- Hf3TiCN2 (I4mm): optB88-vdW (remark: doubtful: it includes the strain energy of another functional's geometry) enthalpy of formation -1.53 eV atom⁻¹